Computed values

[r2SCAN+rVV10] Ce2CdN2Te2 (P42/nmc): volume = 23.2 Å³/atom